Calculations on Yb2PI (R-3m) with r²SCAN+rVV10 yield a V/N of 26.9 Å³/atom.